First-principles data

We ran RPBE on rescaled r2SCAN geometries on brittle cleavage along a (111) sheet of Co solutes occupying Al lattice sites in Al [Fm-3m] (3.63 Co per nm² or 1 per 4 primitive cells of the plane, neutral cell, cut between atomic planes 2.30 Å apart) (remark: the same calculation in r2SCAN missed its lab check; may be of another magnetic state) and found that its change in the relaxed work of separation per Co atom (its segregation energy from the crystal to the new surface, negative if it embrittles) is 0.29 eV and its relative change in the relaxed work of separation (from the pure crystal's) is 10.8 %.